When the reaction Al(CH3CH(CH2)CH3)F2* → AlF2* + CH3CH(CH2)CH3* on Al/Ru-terminated RuAl(110) is calculated with r2SCAN+rVV10//rev-vdW-DF2 (remark: the same calculation in rev-vdW-DF2 missed its lab check; the slab's lower magnetic state isn't used), the forward activation barrier from the adsorbed reactant is 0.10 eV and the transition-state level on the energy profile, with the gas-phase reactant as zero is -2.11 eV. We ran r2SCAN+rVV10 on initially bare Pd(100), after adsorbing 19.8 Cl per nm² (1.21 nm² cell) (remark: a rebuilt layer, which a real surface needn't reach; its electronic state is in doubt; r2SCAN+rVV10's magnetism here may be an artefact) and found that its Q_Bader (mean, before modification) of surface Pd that ends up bonded to 1 added Cl is 0.01 e, its Q_Bader (mean, after modification) of surface Pd bonded to 1 added Cl is 0.14 e, its mean interatomic distance, prior to modification, along the Pd–Pd back bonds that stay intact, for surface Pd binding 1 added Cl is 2.747 Å and its mean bond distance from surface Pd carrying 1 added Cl to its back-bonded Pd neighbors, intact bonds, after modification is 2.762 Å. When TiSi2 deposited by thermal ALD (TiBr4 pulse, then Si2H6 pulse) on Si/Ti-terminated C54-TiSi2(131) (axes a < b < c) (doses: 10 Pa for 2 s then 100 Pa for 10 s, with 5 s purges) is calculated with a mean-field microkinetic model on optB88-vdW//rev-vdW-DF2 (worse than guessing on published processes) (remark: this model missed its lab check; some by-products' volatility is assumed; saturation is unsure, as dense layers rebuild the surface; no growth of TiSi2; that may be false, as this functional puts deposition too far uphill), the net Si deposition per ALD cycle at 400 °C is 0.27 atoms/nm² and the net Ti deposition per ALD cycle at 400 °C is 0.13 atoms/nm². When a Ga atom (bonded to 4 O; 3.66 Å from the defect) at an O vacancy holding one H (charge +1; as H on metal; the missing O was bonded to 1 In and 2 Zn; nearest metals Zn at 1.9 Å, Zn at 2.0 Å, In at 2.1 Å, In at 3.3 Å and Ga at 3.4 Å) in a-InGaZnO (In:Ga:Zn = 3:1:2) is calculated with LAK on r2SCAN geometries (remark: such values missed their lab check; a learned potential made the glass), the ⁷¹Ga quadrupole coupling C_Q (eQV_zz/h) is -10.2 MHz. We ran optB88-vdW//rev-vdW-DF2 on Al(CH3)3* on Mo(321) at an acac precoverage of 1.8 nm⁻² (1.67 nm² cell, acac: acetylacetonate) (remark: the same calculation in rev-vdW-DF2 missed its lab check on clean surfaces; an adsorbed state may be short-lived; it may split as it lands; the layer has a lower arrangement that the search missed) and found that its adsorption energy ΔE_ads (exothermic negative) is -2.12 eV. When the Va_O-Sr_Hf associate in ordered Hf0.5Zr0.5O2 in No. 7 (polar orthorhombic phase, Hf and Zr in alternate (001) planes, charge -1, spin 1/2, on the O site with 2 Hf and 1 Zr at a mean 2.11 Å, about C1 symmetry, nucleus: Zr with 6 O at 2.03 to 2.24 Å, with the most spin) is calculated with DD-PBE0 on HSE06 geometries (remark: the isotropic part lacks core polarization), the b(⁹¹Zr) (axial hf coupling, A∥ = a + 2b) is -14.9 MHz. We ran RPBE//rev-vdW-DF2 on the reaction AlH2(acac)* → AlH(acac)* + H* on Al/Cu-terminated η2-CuAl(001) (axes b < c < a) (acac: acetylacetonate) and found that its forward activation barrier from the adsorbed reactant is 0.54 eV and its transition-state level on the energy profile, with the gas-phase reactant as zero is -0.56 eV. When CF2O(ads) → CF2(ads) + O(ads) on the Ir(100) surface is calculated with harmonic transition-state theory on RPBE//rev-vdW-DF2, the log10 of the backward rate constant in site⁻¹ s⁻¹ at 300 °C and unit coverages is 5.5 and the log10 γ at 300 °C, γ = reaction probability per gas-surface collision is -11.3. When the point defect I_As in ordered AlSb0.5As0.5 in No. 115 (chemically ordered alloy, elemental reservoirs (Δμi = 0 for all species)) is calculated with DFT-HSE06 (remark: not checked against measurements), the defect formation energy with EF halfway between the VBM and CBM is 1.69 eV, the favoured charge state with the Fermi energy at the middle of the band gap is 2 e and the defect formation energy at the valence band maximum (q = +2) is 0.35 eV. We ran PBEsol on r2SCAN+rVV10 geometries on a free-standing (110) slab of tetragonal (P42/nmc) HfO2 with 2 cation layers (Miller indices based on a 3.6 × 3.6 × 5.2 Å unit cell, relaxed in-plane lattice constants, areas taken before relaxation, unpassivated) (remark: not checked against measurements) and found that its bulk energy of the parent phase with respect to monoclinic P21/c bulk is 134.8 meV per cation. When the Va_O-S_O associate in β-Ga2O3 in No. 12 (charge +1, spin 1/2, on the O site with 3 Ga at a mean 1.91 Å and the O site with 3 Ga at a mean 1.91 Å, about C1 symmetry, nucleus: Ga with 5 O at 1.93 to 2.09 Å and 1 S at 2.37 Å, 4.5 Å from the atom with the most spin) is calculated with DFT-HSE06 (remark: this charge is never the stable one; the isotropic part lacks core polarization), the ⁶⁹Ga isotropic hyperfine coupling is 119 MHz and the dipolar hyperfine coupling T(⁶⁹Ga) (A∥ = A_iso + 2T) is 4.01 MHz. When gaseous MoO2(NEtMe) (name: (ethylmethylamido)dioxomolybdenum) is calculated with binary-encounter-Bethe (BEB) theory on G0W0 levels//ωB97X-D3(BJ) (remark: not checked against measurements), the 70 eV total electron ionisation (EI) cross-section is 18.8 Å², the 100 eV total electron ionisation (EI) cross-section is 18.6 Å², the 200 eV total electron ionisation (EI) cross-section is 15.2 Å², the 500 eV total electron ionisation (EI) cross-section is 9.17 Å² and the 1000 eV total electron ionisation (EI) cross-section is 5.62 Å². When an ordered monolayer of the phosphonic acid C12H11O3P (R-PO(OH)2 → RPO3H* + ½ H2, R = biphenyl-4-yl) on pristine Ta(110) (2-molecule cell, 5.21 molecules/nm²) is calculated with rev-vdW-DF2 (remark: not checked against measurements; a proton has passed between the heads, so the equation gives their average form), the energy of reaction per attached molecule starting from the unfunctionalised substrate and the gas (negative if downhill) is -3.09 eV and the monolayer formation energy per unit area from the uncoated surface and the gas (negative if favourable) is -16.1 eV/nm². We ran optB88-vdW//rev-vdW-DF2 on HI dissociation (HI* → H* + I*) on Co/Si-terminated CoSi(100) carrying 6.0 preadsorbed I per square nanometre (simulation cell of 1.17 nm² in the surface plane) (remark: the same calculation in rev-vdW-DF2 missed its lab check on clean surfaces' barriers; it binds differently on the clean surface; the clean surface's value is doubtful) and found that its ETS(covered) − ETS(clean), both relative to the gas phase is 1.08 eV. When La on Zr's site next to Nb on Zr's site in monoclinic ZrO2 in P21/c (charge +1, spin 1/2, about C1 symmetry, nucleus: Zr with 7 O at 2.03 to 2.32 Å, 2.23 Å from the atom with the most spin) is calculated with DD-PBE0 on HSE06 geometries (remark: a lower, rearranged state exists; the isotropic part lacks core polarization), the b(⁹¹Zr) (axial hf coupling, A∥ = a + 2b) is -3.36 MHz. We ran HISS on a-In-Sn-O (In:Sn = 5:1) containing an H_i defect (EF = EC, 18 sampled sites capable of trapping electrons) (remark: a learned potential made the glass; not checked against measurements) and found that its sites stable in the +1 charge state, as a share of all sites is 100 %.